Calculated properties

With r2SCAN+rVV10, we obtain for BCl3/bixbyite-Y2O3(111) (clean surface) (coverage 0.52 per nm², reacted: split into BCl2 (on O) and Cl (on Y), 1 B-Cl bond opened) (remark: not checked against measurements; other products may be lower) a reactive adsorption energy from the gas (negative if exothermic) of -4.29 eV.

Calculations on BCl3 on GaN(0001) with the top Ga atoms 75% OH- and 25% H2O-covered (coverage 0.95 per nm², reacted: split into BOHCl2 (with OH from the surface, unbound) and Cl (on Ga), 1 B-Cl bond opened) with rev-vdW-DF2//r2SCAN+rVV10 (remark: not checked against measurements; the slab has an unscreened polarization field; the surface is metastable, as it has a lower form; other products may be lower) yield a reactive adsorption energy from the gas (negative if exothermic) of -1.75 eV.

With rev-vdW-DF2//r2SCAN+rVV10, we obtain for F2 on mono-H-terminated Si(100)-(2×1), both dimer atoms carrying one H each (coverage 0.85 per nm², reacted: split into 2 × F (on Si), 1 F-F bond opened) (remark: not checked against measurements) a reactive adsorption energy from the gas (negative if exothermic) of -7.84 eV.

Calculations on HCHO adsorbed on the clean Ir(111) surface (coverage 0.98 per nm², reacted: split into CHO (on Ir) and H (on Ir), 1 C-H bond opened) with RPBE (remark: the same calculation in r2SCAN+rVV10 missed its lab check; other products may be lower) yield a reactive adsorption energy from the gas (negative if exothermic) of -0.78 eV.

With vdW-DF2, we obtain for SiMe3(NHSiMe3) adsorbed on bare Rh(111) (coverage 1.01 per nm², reacted: split into Si2C4H13N (on Rh) and 2 × CH3 (on Rh), 2 Si-C bonds opened) (remark: the same calculation in r2SCAN+rVV10 missed its lab check; other products may be lower) a reactive adsorption energy from the gas (negative if exothermic) of 0.02 eV.

Calculations on Si(nPr)Cl3 adsorbed on bare Ru(0001) (coverage 0.99 per nm², reacted: split into SiC3H7Cl2 (on Ru) and Cl (on Ru), 1 Si-Cl bond opened) with vdW-DF2 (remark: the same calculation in r2SCAN+rVV10 missed its lab check; other products may be lower) yield a reactive adsorption energy from the gas (negative if exothermic) of -1.94 eV.

With vdW-DF2, we obtain for AlMe3 adsorbed on bare W(110) (coverage 0.88 per nm², reacted: split into AlCH3 (on W) and 2 × CH3 (on W), 2 Al-C bonds opened) (remark: the same calculation in r2SCAN+rVV10 missed its lab check; counts from the monomer, though the vapour can be largely dimers; other products may be lower) a reactive adsorption energy from the gas (negative if exothermic) of -1.58 eV.

Calculations on adsorbed SiCl4 on unpassivated Ge(100) with a p(2×2) buckled-dimer reconstruction (coverage 0.78 per nm², reacted: split into SiCl3 (on Ge) and Cl (on Ge), 1 Si-Cl bond opened) with ωB97M-V//r2SCAN+rVV10 (remark: the same calculation in r2SCAN+rVV10 missed its lab check; other products may be lower) yield a reactive adsorption energy from the gas (negative if exothermic) of -1.92 eV.

Calculations on SiH3(NiPr2) adsorbate on hydroxylated hexagonal wurtzite ZnO(10-10) with surface densities of 3.0 nm⁻² terminal OH, 3.0 nm⁻² bridging OH and 3.0 nm⁻² H2O (coverage 0.75 per nm², reacted: SiC6H18N (with H from the surface, on O), 1 Si-H bond opened and 1 N-H bond formed) with rev-vdW-DF2//r2SCAN+rVV10 (remark: not checked against measurements; other products may be lower) yield a reactive adsorption energy from the gas (negative if exothermic) of -0.76 eV.

Calculations on HfI4 adsorbed on bare α-Al2O3(0001) (coverage 0.73 per nm², reacted: split into HfI3 (on Al and O) and I (on Al), 1 Hf-I bond opened) with ωB97M-V//r2SCAN+rVV10 (remark: not checked against measurements; other products may be lower) yield a reactive adsorption energy from the gas (negative if exothermic) of -5.42 eV.

With RPBE-D3//r2SCAN+rVV10, we obtain for CF3COOH adsorbed on hydroxylated m-HfO2(-111), 2.3 terminal + 2.3 bridging OH nm⁻² (coverage 0.76 per nm², reacted: split into C2O2F3 (on Hf) and H (on O), 1 O-H bond opened) (remark: not checked against measurements; other products may be lower) a reactive adsorption energy from the gas (negative if exothermic) of -2.08 eV.

Calculations on SiH4 adsorbed on fluorinated rutile TiO2(110) with 5.2 terminal and 5.2 bridging F per nm² (coverage 0.87 per nm², reacted: split into SiH2F2 (with F2 from the surface, unbound) and H2 (unbound), 2 Si-H bonds opened and 1 H-H bond formed) with r2SCAN+rVV10 (remark: not checked against measurements; electrons probably enter the slab's conduction band, so it's sensitive to the cell and method; depends on the slab's thickness; the surface is metastable, as it has a lower form; other products may be lower) yield a reactive adsorption energy from the gas (negative if exothermic) of -2.32 eV.